DFT results

Formula & Symmetry & Theory & Lattice parameter a [Å] & Lattice constant b [Å] & c-axis length [Å] \\
\hline
MgGa$_{2}$Se$_{2}$Te$_{2}$ & C2, #5 & DFT (r2SCAN) & 8.366 & 11.23 & 5.942 \\